{"compound": "Sr₃Al", "space_group": "Pnma", "method": "r2SCAN", "formation enthalpy [eV/atom]": -0.09}
{"compound": "Fr3CrF7", "space_group": "Pbam", "method": "r²SCAN+U", "formation enthalpy [eV/atom]": -2.93}
{"compound": "Ca₂MnIr₄Si₃", "space_group": "P4̄m2", "method": "r2SCAN", "formation enthalpy [eV/atom]": -0.90}
{"compound": "Sc₂InAlC", "space_group": "P4/mmm", "method": "r2SCAN", "formation enthalpy [eV/atom]": -0.58}
{"compound": "K2Ni3PdF12", "space_group": "R-3m", "method": "r²SCAN+U", "formation enthalpy [eV/atom]": -2.25}
{"compound": "Fr3CrH6", "space_group": "Fm-3m", "method": "r2SCAN", "formation enthalpy [eV/atom]": -0.23}
{"compound": "C₇H₈N₂O₈", "space_group": "P1̄", "method": "r²SCAN+rVV10", "formation enthalpy [eV/atom]": -0.72}
{"compound": "Ca₂FeMoO₆", "space_group": "C2/m", "method": "r²SCAN+U", "formation enthalpy [eV/atom]": -2.52}
{"compound": "PaZrBr₅", "space_group": "P2₁/m", "method": "r²SCAN+rVV10", "formation enthalpy [eV/atom]": -1.50}
{"compound": "Ag₄InSn", "space_group": "F4̄3m", "method": "r2SCAN", "formation enthalpy [eV/atom]": 0.07}
{"compound": "ordered Ba₂Mg₀.₅Zn₀.₅", "space_group": "P4/mmm", "method": "r2SCAN", "formation enthalpy [eV/atom]": -0.09}
{"compound": "Y₄BiS₂", "space_group": "Cmcm", "method": "r²SCAN+rVV10", "formation enthalpy [eV/atom]": -1.66}
{"compound": "SnCO₃", "space_group": "Pnma", "method": "r2SCAN", "formation enthalpy [eV/atom]": -1.34}
{"compound": "Na₃TaS₄", "space_group": "Fdd2", "method": "r2SCAN", "formation enthalpy [eV/atom]": -1.35}
{"compound": "AgCoF4", "space_group": "P21/c", "method": "r²SCAN+U", "formation enthalpy [eV/atom]": -1.86}
{"compound": "Mo₂Ni₃Ge", "space_group": "P6₃/mmc", "method": "r2SCAN", "formation enthalpy [eV/atom]": -0.18}
{"compound": "VMnRuGa", "space_group": "F4̄3m", "method": "r2SCAN", "formation enthalpy [eV/atom]": -0.34}
{"compound": "Mn₃NiRh₄", "space_group": "Pmmm", "method": "r2SCAN", "formation enthalpy [eV/atom]": -0.30}
{"compound": "CaLaIrO₆", "space_group": "P3̄1c", "method": "r2SCAN", "formation enthalpy [eV/atom]": -2.06}
{"compound": "Rb2PtBr3Cl", "space_group": "Amm2", "method": "r²SCAN+rVV10", "formation enthalpy [eV/atom]": -1.37}
{"compound": "YNi₃Pt₂", "space_group": "P6/mmm", "method": "r2SCAN", "formation enthalpy [eV/atom]": -0.55}
{"compound": "UPtIn", "space_group": "P6̄2m", "method": "r2SCAN", "formation enthalpy [eV/atom]": -0.75}
{"compound": "La₂TiIr₄Ge₃", "space_group": "P4̄m2", "method": "r2SCAN", "formation enthalpy [eV/atom]": -0.91}
{"compound": "MgRh₆Ga₅", "space_group": "Immm", "method": "r2SCAN", "formation enthalpy [eV/atom]": -0.77}